DFT results

We ran DFT (PBEsol) on N₂NbTa in #150 and found that its cell volume per atom is 11.2 Å3/atom.

We ran DFT (PBE) on a neutral native Mg interstitial in MgSe₂O₅ (magnesium diselenite) in #60 (relative to the pure elements, supercell of 32 atoms) (remark: doubtful: it includes the strain energy of another functional's geometry) and found that its ΔEf is -2.23 eV.

We ran PBE+D3(BJ) on a neutral Ta vacancy in 2H-tantalum(IV) sulfide in #194 (24-atom supercell) and found that its mean outward relaxation of the nearest neighbours around the defect is 0.048 Å and its max. displacement of host atoms is 0.068 Å.

When a neutral Ta vacancy in TiTaAl6 in P4/mmm (32-atom cell) is calculated with DFT-LDA, the N(E) within ~0.4 eV of EF is 0.326 states/eV per atom.